Computed values

r2SCAN on r2SCAN+rVV10 geometries run on hydroxylated monoclinic HfO2(001), with 7.6 bridging OH per nm², surface Hf atom (bonded to 6 O, and to N of the adsorbate; 0.9 Å below the adsorbate-free surface's top heavy atom) beside the adsorbed product of the step O-H* + O-Hf(C5H5)(NMe2)2* → (O)2Hf(C5H5)(NMe2)* + HNMe2 (earlier: HfCp(NMe2)3 binds at O-H and loses NMe2 as HNMe2), coverage 0.95 per nm² (remark: the product may have lower forms) finished: net Bader charge of the hafnium atom in the ground state = 2.63 e, Hf Bader charge (core-hole state, incl. hole charge) = 2.75 e